formula, symmetry, case, method, a [Å], lattice parameter c [Å], calculated density [g/cm^3], nearest-neighbor distance averaged over all atoms [Å], minimum distance from F to its nearest neighbors [Å], longest F–X distance (X = first-shell neighbor) [Å]
tetragonal BaCaF4, P4/mmm, "biaxial ε∥ = +3%, (001) plane", r2SCAN meta-GGA, 4.195, 5.840, 4.094, 2.504, 2.477, 2.966